Within PBEsol, Ti8C3N2 (C2/m) is found to have a shear modulus of 119 GPa and a Young's modulus of 294 GPa.

Within r2SCAN+rVV10, monoclinic CaSn3S4 (Pm, #6) is found to have a shear modulus of 21 GPa and a Young's modulus of 55 GPa.

Within r²SCAN, rhombohedral Sc6WO12 (R-3, #148) is found to have a shear modulus of 83 GPa and a Young's modulus of 217 GPa.

Within r²SCAN, orthorhombic Y2GeAs (Cmcm, #63) is found to have a shear modulus of 52 GPa and a Young's modulus of 128 GPa.

Within r²SCAN, L12 HfAl3 is found to have a shear modulus of 74 GPa and a Young's modulus of 182 GPa.

orthorhombic TeSeO4 (Ima2, #46) was studied in r²SCAN, where its shear modulus equals 22 GPa and its Young's modulus equals 56 GPa.

Within r²SCAN, tetragonal ordered Cd0.25Zn0.75Se (I-42m, #121) is found to have a shear modulus of 25 GPa and a Young's modulus of 66 GPa.

orthorhombic HfTa3Ga2 (Fmm2, #42) was studied in r²SCAN, where its shear modulus equals 121 GPa and its Young's modulus equals 297 GPa.